atomic chlorine adsorbed on the clean (111) facet of Ir, at an adsorbate coverage of 0.98 per square nanometre
functional: r²SCAN+rVV10
length of the shortest adsorbate-to-surface Cl-Ir bond: 2.47 Å